Calculated properties

Calculations on (100) cleavage with S replacing N atoms at the fracture plane in cubic TiN (Fm-3m) (S at 2.79 atoms per nm² = 1 per 4 primitive cells of the plane, no net charge, fracture between atomic planes spaced 2.12 Å, Ti+N-terminated on both sides) with r2SCAN+rVV10 on r2SCAN geometries (remark: not checked against measurements) yield a change in work of separation per S solute atom vs. the undoped crystal, without surface relaxation of -1.29 eV, a rigid-block cohesive strength estimated at the separation of maximum traction in r2SCAN of 29.2 GPa and a relative change in maximum cleavage stress with respect to the pristine crystal, estimated at the separation where the r²SCAN traction peaks of -14.1 %.
Calculations on (001) cleavage with S replacing Si atoms at the fracture plane in tetragonal MoSi2 (I4/mmm) (C11b-type structure, S coverage 2.44 nm⁻² (1 per 4 in-plane primitive cells), neutral supercell, cut across a 1.33 Å interplanar gap, both faces Si-terminated) with RPBE on rescaled r2SCAN geometries (remark: not checked against measurements) yield a change in work of separation per S solute atom vs. the undoped crystal, without surface relaxation of -2.31 eV, a rigid-block cohesive strength estimated at the separation of maximum traction in r2SCAN of 27.4 GPa and a relative change in maximum cleavage stress with respect to the pristine crystal, estimated at the separation where the r²SCAN traction peaks of -15.0 %.